Computed values

Crystal & System & Functional & Remark & Desorption energy of the gaseous product [eV] \\
\hline
chlorinated α-Al2O3(0001), with 5.1 terminal Cl and 5.1 bridging OH per nm² & etch step *AlCl + *OH + HCl(g) → *AlCl-Cl + H2O(g) (HCl turning OH into H2O), 1.37 nm² cell & rev-vdW-DF2//r2SCAN+rVV10 & not checked against measurements; includes a rearrangement after desorption; the product is barely a minimum & -0.06 \\
β-Si3N4(0001) with 6.0 OH and 6.0 NH per nm² & etch step (*N)2(*NH)SiF + HF(g) + NH3(g) → (*N)(*NH)SiF2 + *NH + NH3(g) (HF breaking the Si-N back bond (to *N), with NH3 as the proton's relay), 1.50 nm² cell & r2SCAN+rVV10 & not checked against measurements; a better way to the gas may need less; the surface is metastable, as it has a lower form & 0.44 \\
α-cristobalite SiO$_2$(101) surface with 4.9 single silanols/nm² & etch step (*O)3ZrF + HF(g) + H2O(g) → (*O)2ZrF2···*OH + H2O(g) (HF adding across the Zr-O back bond, with H2O as the proton's relay; Zr in place of the reacting Si atom), 1.63 nm² cell & r2SCAN+rVV10 & not checked against measurements; a better way to the gas may need less & 0.86 \\
hydroxylated rutile SnO$_2$(110) with 4.7 terminal and 4.7 bridging OH groups per nm² & reaction O-H* + SnI4 → O-SnI3* + HI (first ligand exchange), 1.29 nm² cell & HSE06-D3(BJ)//r2SCAN+rVV10 & not checked against measurements; includes a rearrangement after desorption; other bonds change too; sensitive to the slab's thickness & -0.06 \\